Calculated properties

The reaction N-H* + SiMe3(OMe) → N-SiMe3* + MeOH (SiMe3(OMe) = methoxytrimethylsilane) on amorphous Si3N4 with 4.3 NH2 and 4.3 NH per nm² (1.16 nm² cell) was studied in r²SCAN+rVV10 (remark: one patch of a glass that a learned potential made; the slab has a lower form), where its transition-state Bader charge of the reacting N atom equals -1.75 e, its transition-state Bader charge of the reacting H atom equals 0.50 e, its transition-state Bader charge of the reacting Si atom equals 2.98 e and its transition-state Bader charge of the reacting O atom equals -1.26 e.